Si2Cl6* → SiCl2SiCl3* + Cl* on Br-precovered, Si-terminated NbSi2(10-12) (5.2 Br/nm²), periodic surface cell of 1.53 square nanometres | harmonic transition-state theory on r²SCAN+rVV10//rev-vdW-DF2 (remark: the same calculation in rev-vdW-DF2 missed its lab check on clean surfaces' barriers; DFT didn't follow the whole path; may be too fast, as any rise to the separated fragments isn't counted) | log10 of the unblocked reaction probability per gas-surface encounter at 300 °C (no blocking by the layer): -9.8
dissociation of adsorbed Al(CH3)3 into adsorbed Al(CH3)2 and CH3 on Al-terminated RuAl(100) with 14.9 preadsorbed F atoms per nm², periodic surface cell of 1.07 square nanometres | optB88-vdW//rev-vdW-DF2 (remark: the same calculation in rev-vdW-DF2 missed its lab check on clean surfaces' barriers; the surface itself rearranges; it binds differently on the clean surface) | coverage-induced shift of the transition-state energy from its clean-surface value, both relative to the gas phase: 0.10 eV
reaction H2* + Cl* → HCl* + H* on Si-terminated NiSi2(111) precovered with 9.5 Cl per nm², periodic surface cell of 1.15 square nanometres | optB88-vdW//rev-vdW-DF2 (remark: the same calculation in rev-vdW-DF2 missed its lab check on clean surfaces' barriers; the surface itself rearranges; the barrier may be too high, as the path starts above the reactants' lowest state; the layer rearranges into a higher form than its reference, and a lower one may exist; DFT didn't follow the whole path) | activation barrier from reactants adsorbed at infinite separation: 2.05 eV | transition-state energy relative to the separately adsorbed products: 2.01 eV
HfZrO4 (Pc), tantalum–lanthanum defect pair (Ta_Hf–La_Zr), polar orthorhombic phase, Hf and Zr in alternate (001) planes, charge +1, spin 1/2, about C1 symmetry, nucleus: Hf with 7 O at 2.01 to 2.33 Å, 2.08 Å from the atom with the most spin | r²SCAN on HSE06 geometries (remark: a lower, rearranged state exists) | net spin within the atom's Voronoi cell: -0.010 electrons
Zr solute at the Σ5(310)[001] STGB in fcc Rh, one impurity atom per 0.91 nm² | RPBE (remark: only its sign in r2SCAN was checked against measurements) | Δ(2γ_int) per solute atom in the Rice-Wang model, solute at its most stable site on either fracture surface (negative = embrittling): 0.48 eV
ligand-exchange intermediate for CoCl2(g) + Al(C2H5)3(g) → Co(C2H5)Cl(g) + Al(C2H5)2Cl(g), quartet, with both the old and the new bonds | ωB97X-D3(BJ) | fragment spin population of reactant 1: 2.80
Ge-H bond cleavage of cluster GeH2(SiH3)-H (SiGe model) by H2O(aq) helped by H3PO4, 1 M etchant, +3 explicit H2O, direct reaction, no adduct formed | ωB97M-V/SMD//B3LYP-D4 (remark: this method missed its lab check) | electronic energy of the reactant complex relative to the isolated reactants: -24.2 kJ/mol | electronic energy of the transition state in which Ge-O forms, Ge-H breaks and 2 H are transferred, measured from the separated reactants: 103.6 kJ/mol | electronic energy change from the isolated reactants to the product complex: -0.9 kJ/mol
a-InGaZnO (In:Ga:Zn = 1:4:1), Ga atom (bonded to 4 O; 3.64 Å from the defect) at interstitial H (charge +1; as a hydroxyl; nearest metals Ga at 2.4 Å, Zn at 2.5 Å, In at 2.6 Å, In at 2.8 Å and Zn at 3.4 Å) | HSE06 on r²SCAN geometries (remark: such values missed their lab check; a learned potential made the glass) | ⁷¹Ga C_Q: 17.8 MHz
vacancy on the Ga site near the interface of SiO2 on both polar surfaces of Al0.25Ga0.75N, 5.8 Å deep in Al0.25Ga0.75N, measured from interface 1 (metal-polar (0001) face of Al0.25Ga0.75N against SiO2), 4 N neighbours | r2SCAN (remark: one site in one model; shallow levels aren't counted; the defect moves or rebonds away from this site; a broken-symmetry spin state) | equilibrium charge state with E_F = E_VBM of Al0.25Ga0.75N: 3 e | thermodynamically stable charge state at E_F = E_CBM in Al0.25Ga0.75N: -3 e
non-polar orthorhombic (Pbcn) HfO2 with Mg on 3.12% of the cation sites and W on 3.12% of the cation sites, stress-free, one quasi-random Hf30MgWO64 cell | PBEsol (remark: not checked against measurements) | energy difference from the polar Pca2_1 phase, E − E(Pca2_1): 45.2 meV per formula unit
transition state of the gas-phase reaction Ru(C2H5)Cp(CO)2 + Si(OH)(OSiH3)3 → Ru(OSi(OSiH3)3)Cp(CO)2 + C2H6, singlet path, step 1 of 2; second reactant: a molecular model of a lone silanol; surface modeled: silica | ωB97X-D3(BJ) | Ru-C bond length (bond that breaks during the reaction): 2.36 Å | Ru-C MBO (bond broken on reaction): 0.52 | H-O bond length (bond that breaks during the reaction): 1.48 Å | H-O MBO (bond broken on reaction): 0.19 | Ru–O separation for the bond created by the reaction: 3.04 Å | Mayer bond order (MBO) of the Ru–O bond created during the reaction: 0.03
WC (P-6m2), ruthenium atoms randomly occupying tungsten lattice sites, concentration 24% on the tungsten sublattice, 11.8 per 100 sites overall | PBEsol | typical nearest-neighbour Ru–Ru separation: 2.83 Å | typical separation of Ru from its nearest W neighbour: 2.80 Å | typical separation of Ru from its nearest C neighbour: 2.16 Å | typical nearest-neighbour W–W separation: 2.81 Å | typical separation of W from its nearest C neighbour: 2.16 Å | typical nearest-neighbour C–C separation: 2.80 Å
CdF2 (111), reaction Cd* + F* + HCOOH(g) → Cd(HCOO)* + HF(g) at a top Cd atom (originally bonded to 7 F), in-plane supercell area: 1.50 nm2 | r²SCAN+rVV10 (remark: not checked against measurements; a state may be metastable) | reaction energy of ligand uptake: -0.27 eV
Si vacancy with added H near the interface of nitrided SiO2 on 4H-SiC(11-20), 4H-SiC side, 2.2 Å from interface no. 1 | HSE06 (remark: one site in one model; a broken-symmetry spin state; this method missed its lab check) | E(0/-1) − E_V in terms of the 4H-SiC valence band edge: 1.41 eV
Pt2Al3 (P-3m1), freestanding 1.04-nm-thick (0001)-oriented thin film, 10-atomic-layer slab, both surfaces Al-terminated, unrelaxed spacing of 0.97 Å to the subsurface Pt layer, T = 300 K, transport along [1-100] | PBEsol + non-self-consistent spin-orbit coupling on rescaled r²SCAN geometries (remark: not checked against measurements) | ballistic conductance per unit width G/W: 5.93 G₀/nm | area-normalized ballistic conductance: 0.443 ×10¹⁵ S/m² | bulk-normalized ballistic conductance per area: 0.934 | bulk-normalized conductivity (CRTA, same τ as bulk): 0.937
near-interface oxygen vacancy in the HfO2/Ga-terminated GaAs(001) stack, 2.3 Å into the amorphous HfO2 from interface 2, the lower cation-terminated (001) face of GaAs against HfO2, at a site bonded to 3 Hf | r2SCAN (remark: one site in one model; shallow levels aren't counted; the defect moves or rebonds away from this site; a lower structure may be missing) | sole stable charge state within the GaAs band gap: 2 e
α-cristobalite SiO2(101) with 2.4 OSiMe3 and 2.4 OH per nm², etch step (*O)Si(CH3)3 + HF(g) + H2O(g) → *OH + H2O(g) + SiF(CH3)3(g) (HF breaking the last Si-O back bond, with H2O as the proton's relay), 1.63 nm² cell | ωB97M-V//r²SCAN+rVV10 (remark: r2SCAN+rVV10 missed its lab check on barriers) | activation barrier relative to the adsorbed state: 1.71 eV | E_TS − E_separated reactants: 0.38 eV | reverse reaction barrier with the products still adsorbed: 1.56 eV
monoclinic ZrO2 (P21/c), technetium substituting for zirconium (Tc_Zr), total spin moment of 1 μB in the -2 charge state and 2 μB in the -3 charge state | DD-r²SCAN (remark: the spin is unsure; a lower electronic state was found; one charge is never the lowest (negative U); one vibration describes it poorly; the host also self-traps holes; from an extrapolated curve; such barriers missed their lab check, and real ones can be far lower) | non-radiative hole-capture barrier by Marcus theory, starting from charge state -3: 1.40 eV
SiH2(NEt2)2 adsorbed on hydroxylated β-Ga2O3(010), with 5.8 terminal OH and 5.8 bridging OH per nm², coverage 0.49 per nm², reacted: split into SiC8H21N2 (on O) and H (on Ga), 1 Si-H bond opened | rev-vdW-DF2//r²SCAN+rVV10 (remark: not checked against measurements; other products may be lower) | reactive adsorption energy relative to the gas-phase molecule (negative = exothermic): -1.19 eV
h-BN (P63/mmc), Mg on B's site, net spin 1 μB at charge 0 and 0 μB at charge -1 | HISS (remark: it has rearranged away from the named sites; such values missed their lab check) | vertical PL energy, conduction band electron captured by the defect at q = 0: 3.23 eV | E_opt (vertical), electron photoionization to the conduction band from charge -1: 4.79 eV | vertical photoluminescence energy for hole capture at charge -1: 1.47 eV | vertical optical ionization energy, hole to the valence band, initial charge state 0: 3.03 eV
cyclo[C(CH2CH3)(SiH)CHCHCHCH]* + * → cyclo[C(CH2CH3)(Si)CHCHCHCH]* + H* on CoSi2(110) (Co/Si-terminated) | harmonic transition-state theory on r²SCAN+rVV10//rev-vdW-DF2 (remark: the same calculation in rev-vdW-DF2 missed its lab check on barriers) | log10(k_1/s⁻¹), forward step, T = 200 °C: 10.0 | log10(k_1/s⁻¹), forward step, T = 300 °C: 10.8 | log10(k_1/s⁻¹), forward step, T = 400 °C: 11.5 | log10 of the backward rate constant in site⁻¹ s⁻¹ at 300 °C and unit coverages: 7.3
monoclinic HfO2 (P21/c), La on Hf's site next to interstitial H, charge -2, C1 symmetry | r2SCAN | mean H–Hf distance over 2 neighbors of the defect H atom in a 96-site cell with one k-point: 2.078 Å | total spin magnetic moment: 0 Bohr magnetons
a-InGaZnO (In:Ga:Zn = 10:1:1), O atom (bonded to 3 In and 1 Zn; 2.53 Å from the defect) at an O vacancy (charge +2; the missing O was bonded to 4 In; nearest metals In at 2.1 Å, In at 2.2 Å, In at 2.5 Å, In at 2.6 Å and Zn at 3.4 Å) | HSE06 on r²SCAN geometries (remark: such values missed their lab check; a learned potential made the glass) | C_Q (e²qQ/h) of ¹⁷O: -3.37 MHz
peroxyacetic acid/HF oxidation of the Ge-H bond in the SiGe cluster model GeH(SiH3)2-H, in water, 1 mol dm⁻³ preassociated etchant, 3 further water molecules treated explicitly, oxidation in one elementary step | ωB97M-V/SMD//B3LYP-D4 (remark: this method missed its lab check; B3LYP-D4 and ωB97M-V disagree, so the saddle may be misplaced; probably too high, as this functional overestimates saddles with a long O-O bond; ωB97M-V's barriers for Ge and SiGe are far above those from measured etch rates) | contribution of the gas-phase electronic energy to Δ‡G at T = 25 °C: 95.8 kJ/mol | solvation part of ΔG_act (continuum model, T = 25 °C): -7.9 kJ/mol | ZPE contribution to ΔG‡ at 25 °C: -7.4 kJ/mol | thermal enthalpy component of the free energy barrier at 25 °C: 4.1 kJ/mol | -TΔS term in the Gibbs free energy barrier at 25 °C: 42.7 kJ/mol